{"compound": "tetragonal La₂Au₃GaAl₄ intermetallic", "space_group": "P4̄m2, no. 115", "system": "Al_La⁰ defect, supercell size: 30 atoms, reference: pure elements", "method": "r²SCAN+SOC", "remark": "doubtful: it includes the strain energy of another functional's geometry", "E_f [eV]": 3.85}